Calculated properties

Q: What does r²SCAN give for an O atom (bonded to 3 In at 2.01 to 2.09 Å) in amorphous indium gallium zinc oxide with an atomic ratio of In:Ga:Zn = 3:1:2 (melt-quench model no. 4, without defects) (remark: such values missed their lab check; a learned potential made the glass)?
A: The nuclear quadrupole coupling constant C_Q of ¹⁷O is 5.50 MHz and the quadrupolar asymmetry is 0.32.

Task: estimate the r²SCAN+rVV10 result for the reaction Ta-O + HF → Ta-F + H-O of one molecule with one Ta-O bond in Ta2O5 with an amorphous structure (for cleavage of one 2.06 Å bond selected for a low transition-state energy, where the attacked Ta has 5 O neighbors and the departing O has 2 Ta neighbors, with an Ta–O–Ta angle of 139°) (remark: this method missed its lab check on reaction energies; a learned potential made the glass; other bonds change too; the search is unsure in glasses with a metal; the attacked bond doesn't fully break).
Answer: product-state energy with the free molecule plus empty glass as the zero of energy (negative = more stable) -0.91 eV

Q: What does HSE06 on r²SCAN geometries give for a Ga atom (bonded to 5 O; to 4 O without the defect; 3.09 Å from the defect) at interstitial H (charge -1; as a hydroxyl; nearest metals Ga at 2.4 Å, In at 2.5 Å, In at 2.6 Å, Zn at 2.7 Å and In at 3.0 Å) in amorphous indium gallium zinc oxide with an atomic ratio of In:Ga:Zn = 2:1:1 (remark: such values missed their lab check; a learned potential made the glass; it may ionize in a larger cell; metals trap two of the electrons, and in HSE06 such forms are almost never as stable as charge +1)?
A: The nuclear quadrupole coupling constant C_Q of ⁷¹Ga is 18.5 MHz.

Task: estimate the B2GP-PLYP-D3(BJ)//ωB97X-D3(BJ) result for the gas-phase dissociative ionization e⁻ + SH(OiPr) → S(OiPr)⁺ + H + 2 e⁻ (remark: not checked against measurements).
Answer: 0 K thermochemical threshold energy 11.43 eV

Q: What does HSE give for a pair made of carbon substituting for oxygen and a copper interstitial defect (C_O–Cu_i) in alpha-quartz silica (P3221) (charge 0, spin 1/2, about C1 symmetry, nucleus: O with 2 Si at 1.61 to 1.63 Å, 3.71 Å from the atom with the most spin)?
A: The ¹⁷O HFC principal value A_ii (lowest in magnitude) is -3.74 MHz, the ¹⁷O principal hyperfine coupling constant (middle by magnitude) is -3.77 MHz, the oxygen-17 hyperfine interaction tensor eigenvalue farthest from zero is -6.27 MHz and the core correction A_1c to the ¹⁷O Fermi-contact hyperfine coupling is 0.46 MHz.

Q: What does ωB97X-D3(BJ) give for gaseous Ru(NH2NH)(EtCp)?
A: The total dipole moment is 2.65 D.

Task: estimate the PBE0-D3(BJ) result for gaseous GeH2(NH3).
Answer: permanent dipole moment 4.79 D, HOMO energy level -5.63 eV, calculated HOMO-LUMO separation 4.59 eV, zero-point energy (ZPE) 136.8 kJ/mol, standard entropy S° at 298 K 284 J/(mol K) and harmonic IR peak position of the most intense band 1863 cm^-1

Task: estimate the r²SCAN ΔSCF on r²SCAN+rVV10 geometries result for a surface O atom (bonded to H and Ti, and to In of the adsorbate; donating an H bond to O; level with the adsorbate-free surface's top heavy atom) beside the adsorbed product of the step O-H* + InMe3 → O-InMe2* + CH4 on hydroxylated (001) surface of anatase TiO2 with 4.7 terminal OH groups per nm² (θ = 0.78 nm⁻²) (remark: its lab check passed, but had no case like this; the real surface's full reconstruction is left out; the product may have lower forms).
Answer: BE(O 1s) relative to E_vac of the surface prior to adsorption (single-line experimental calibration) 536.65 eV, XPS chemical shift of O 1s from the substrate component 1.00 eV, initial-state O 1s chemical shift referenced to the substrate signal 0.08 eV and final-state relaxation term in BE(O 1s) − BE(substrate O 1s) 0.92 eV

Task: estimate the HSE06 on r²SCAN geometries result for an O atom (bonded to 4 In; 3.16 Å from the defect) at interstitial H (charge +1; as a hydroxyl; nearest metals In at 2.5 Å, In at 2.6 Å, In at 2.7 Å, In at 2.9 Å and In at 3.0 Å) in amorphous In-Zn oxide (In:Zn = 5:1) (remark: such values missed their lab check; a learned potential made the glass; the sign means little, as η is near 1).
Answer: nuclear quadrupole coupling constant C_Q of ¹⁷O -3.58 MHz

Q: What does DD-PBE0 on HSE06 geometries give for Al on Si's site next to interstitial O in diamond cubic Si (Fd-3m) (charge 0, spin 1/2, about Cs symmetry, nucleus: O with 1 Si at 1.61 Å and 1 Al at 1.69 Å, part of the defect, 2.86 Å from the atom with the most spin) (remark: this charge is never the stable one; probably depends on the cell's size; sensitive to the k-mesh; rough, as it's sensitive to the k-mesh)?
A: The a_iso(¹⁷O) is -14.0 MHz and the b(¹⁷O) in A∥ = a + 2b is -2.99 MHz.

Task: estimate the r²SCAN+rVV10 result for a polar Pca2_1 Hf0.5Zr0.5O2(001) slab between the (110) faces of two tungsten electrodes shorted together (8 cation planes thick, ordered alloy, bcc W strained to fit the film, abrupt single-domain model, polarization counted from cubic fluorite, with 1/2 H added for each outermost cation at its top interface, polarized toward the top interface, planes counted from the interface that the polarization points away from) (remark: not checked against measurements).
Answer: plane-resolved DOS at E = E_F in cation plane no. 1 0.10 per eV per cation, plane-resolved DOS at E = E_F in cation plane no. 2 0.0058 per eV per cation, plane-resolved DOS at E = E_F in cation plane no. 3 0.00029 per eV per cation, plane-resolved DOS at E = E_F in cation plane no. 4 2.3e-05 per eV per cation, plane-resolved DOS at E = E_F in cation plane no. 5 5.2e-05 per eV per cation and plane-resolved DOS at E = E_F in cation plane no. 6 0.00048 per eV per cation

Q: What does RPBE give for boron segregated at the Mo(001)∥TiN(001) coincidence interface (0.79 nm² of interface per solute atom, surface cell ratio 8:9, relative rotation 45°, residual TiN strain -0.7% / -0.7%) (remark: the same calculation in r2SCAN missed its lab check; an idealized interface, with no sites tried inside the TiN)?
A: The Rice-Wang strengthening energy per solute atom (positive = strengthening, negative = embrittling), solute remaining on the TiN surface is 2.77 eV.

Q: What does r²SCAN give for an O atom (neighbours Ga at 1.86 Å (which has 4 O), Zn at 2.04 Å (4 O), In at 2.21 Å (5 O), In at 2.61 Å (4 O); 4.44 Å from the defect) at an O vacancy holding one H (charge 0; as H on metal; the missing O was bonded to 1 In, 1 Ga and 1 Zn; nearest metals Ga at 1.8 Å, Zn at 1.9 Å, In at 2.7 Å, Zn at 3.0 Å and Zn at 3.3 Å) in amorphous indium gallium zinc oxide with an atomic ratio of In:Ga:Zn = 2:1:2 (remark: not checked against measurements; a learned potential made the glass; it may ionize in a larger cell; this form is never the stable one in HSE06)?
A: The isotropic ¹⁷O hyperfine constant a_iso is -111 MHz, the smallest-magnitude principal component of the oxygen-17 hyperfine interaction is -104 MHz, the principal ¹⁷O hyperfine coupling constant of intermediate magnitude is -105 MHz and the ¹⁷O HFC tensor principal value of greatest magnitude is -126 MHz.

Q: What does HSE06 on r²SCAN geometries give for an O atom (bonded to 2 In and 1 Ga at 1.85 to 2.21 Å) in amorphous InGaZnO4 (cooled at 3 K/ps) (defect-free, quenched sample 8) (remark: such values missed their lab check; a learned potential made the glass)?
A: The nuclear quadrupole coupling constant C_Q of ¹⁷O is 5.89 MHz.

Task: estimate the a collision-limit estimate on r²SCAN-D4//PBE0-D3(BJ) with Lindemann falloff result for the gas-phase reaction SiH3Cl → SiH2Cl + H (remark: not checked against measurements).
Answer: upper-limit log10 k (k in s⁻¹) at 300 °C with 100 Pa of N2 as bath gas -19.2

Q: What does r²SCAN+rVV10 give for AlN with dual cation substitution by Ca (8.33%) and Zr (8.33%) in the layered-hexagonal (h-BN-type) phase, layers held planar (fully relaxed, single Al40Ca4Zr4N48 SQS)?
A: The cell volume normalized per cation site is 21.30 Å3 and the ratio of the c to the a lattice parameter is 1.273.

Task: estimate the DD-PBE0 on HSE06 geometries result for an oxygen self-interstitial (O_i) in hexagonal lanthanum oxide (charge -1, spin 1/2, about C2h symmetry, nucleus: La with 8 O at 2.35 to 2.85 Å, 2.65 Å from the atom with the most spin, mean of 4 alike) (remark: this charge is never the stable one).
Answer: local spin population from Voronoi analysis -0.004 electrons

Task: estimate the harmonic transition-state theory on r²SCAN+rVV10//rev-vdW-DF2 result for the reaction Mo(N(CH3)2)4* → Mo(CH3NCH2)(N(CH3)2)3* + H* on Mo(110) precovered with 11.4 H per nm² (1.75 nm² of surface per periodic cell) (remark: the same calculation in rev-vdW-DF2 missed its lab check on clean surfaces' barriers; may be too fast, as any rise to the separated fragments isn't counted).
Answer: lg(k_fwd/s⁻¹) at 200 °C 6.8, lg(k_fwd/s⁻¹) at 300 °C 7.7, lg(k_fwd/s⁻¹) at 400 °C 8.3 and base-10 logarithm of the reaction probability per incident gas molecule at 300 °C, if not blocked by the layer 0.0

Task: estimate the HSE result for free-standing ML TiS3 with Ti incorporated on an interior S lattice site (remark: the same atoms are lower as another defect; the spin is unsure; may be a broken-symmetry spin state; such sites, shapes and spins missed their lab check).
Answer: overall spin moment when the charge is +2 2 Bohr magnetons

Task: estimate the RPBE-D3//r²SCAN+rVV10 result for NO adsorbed on bare α-Al2O3(0001) (coverage 0.73 per nm², intact) (remark: not checked against measurements).
Answer: E_slab+ads − E_slab − E_ads,free -0.55 eV

Task: estimate the scalar-relativistic CCSD(T) result for a free pair of neutral magnesium and copper atoms (lowest potential curve found, separated-atom asymptote set to zero) (remark: not checked against measurements).
Answer: pair potential V(r) at r = 0.45 Å 938.6 eV, pair potential V(r) at r = 0.5 Å 689.7 eV, pair potential V(r) at r = 0.6 Å 396.2 eV, pair potential V(r) at r = 0.7 Å 241.6 eV, pair potential V(r) at r = 0.8 Å 147.2 eV and pair potential V(r) at r = 0.9 Å 88.34 eV

Q: What does ωB97M-V//ωB97X-D3(BJ) give for removal of one neutral chlorine atom from gaseous C2F3Cl⁻ to leave C2F3⁻ (parent molecule: chlorotrifluoroethylene) (remark: not checked against measurements)?
A: The dissociation energy D_0 is 2.01 eV.

Q: What does rev-vdW-DF2 give for Ta(NH)F4 on N-terminated ε-TaN(10-11) (remark: some starts fell apart, so it may be short-lived)?
A: The adsorbate N–H bond length is 1.03 Å.

Task: estimate the RPBE on r²SCAN+rVV10 geometries result for one Pd atom on a free-standing trigonal-prismatic (1H) MoS2 monolayer missing one S atom from its upper face (remark: not checked against measurements).
Answer: activation energy for passing through the sheet from above, starting from the landing site 6.22 eV and bottom-to-top penetration barrier (E_b) from the as-landed adsorbed state 4.52 eV

Q: What does rev-vdW-DF2 give for CH3 on the silicon-terminated (021) surface of C49-phase TiSi2 (lattice parameters a < c < b) (remark: this method missed its lab check)?
A: The chemisorption or physisorption energy (negative if bound) is -2.70 eV and the formation energy (reference species: CH4(g), H2(g)) is -0.24 eV.

Q: What does r²SCAN on r²SCAN+rVV10 geometries give for a self-supporting (101)-cut sheet of orthorhombic HfO2 (polar space group Pmn2_1, No. 31) made up of 6 layers of cations (indexing cell: 3.4 × 5.1 × 3.8 Å, positive face: added F⁻, negative face: F replacing O, coverage per face: 1 per 26 Å² cell) (remark: not checked against measurements; includes the effect of the field from its faces' net charge; it may have no barrier to the lower form; rough, as the bare film leaves this phase; only metastable)?
A: The formation energy per surface charge pair from the bare film and HF, with H2O as byproduct (negative values are favorable) is -0.274 eV.

Task: estimate the r²SCAN+rVV10 with PBEsol's Born charges and ε∞ result for an anatase cell of 16 TiO2 units with Ga occupying 3 of the Ti sites and 1 of the interstitial sites (energetically most favorable arrangement found, stress-free cell (P1), referred to ideal anatase axes with a ≤ b, mechanically clamped single-domain response at 0 K) (remark: this method missed its lab check; the cell is polar, so this may be a frozen ferroelectric's response).
Answer: average total (electronic + ionic) dielectric constant 44.8, zero-frequency relative permittivity along a 47.6, static permittivity in the b direction 61.5 and static permittivity ε_c 25.5

Q: What does ωB97X-D3(BJ) give for gaseous PdH2⁻ (doublet, anion of: palladium dihydride)?
A: The vibrational zero-point energy is 0.259 eV.

Q: What does rev-vdW-DF2 give for a 3-atom Rh cluster on bare β-Si3N4(0001) (unreacted with the surface) (remark: the same calculation in r2SCAN+rVV10 missed its lab check; an atom lies within the surface; the surface is metastable, as it has a lower form)?
A: The energy of the heaped or upright form less the flat-lying form is 1.69 eV.

Q: What does HSE06 on r²SCAN geometries give for a Zn atom (bonded to 4 O at 1.97 to 2.06 Å) in indium zinc oxide (amorphous, 1 In per 1 Zn) (melt-quench model no. 1, without defects) (remark: such values missed their lab check; a learned potential made the glass)?
A: The ⁶⁷Zn quadrupole coupling C_Q (eQV_zz/h) is 19.9 MHz.

Task: estimate the rev-vdW-DF2 result for c-[CH2CH2CHCHCH] adsorbed on Al3Ta(110) with Al termination.
Answer: sum of net atomic Bader charges over the adsorbate -0.83 e, adsorption-induced work function shift Δφ for a surface area of 1.4 nm² per adsorbate -0.17 eV and maximum harmonic vibrational wavenumber of the adsorbate 3064 cm^-1

Q: What does ωB97M-V//ωB97X-D3(BJ) give for gaseous RhBr3 (name: rhodium tribromide) (remark: a ground state's spin is unsure)?
A: The ΔE_elec(triplet − singlet) is 0.15 eV and the E_elec(quintet) − E_elec(singlet) is 0.40 eV.